At the r2SCAN level, V2CrRu (#123) shows a colour CIELAB (L*) of 83, a colour CIELAB (a*) of -2, a colour CIELAB (b*) of 1 and a colour CIELAB (C*) of 2. At the r2SCAN level, Ti2V4C3P3 (#15) shows a colour CIELAB (L*) of 76, a colour CIELAB (a*) of 2, a colour CIELAB (b*) of 4 and a colour CIELAB (C*) of 5.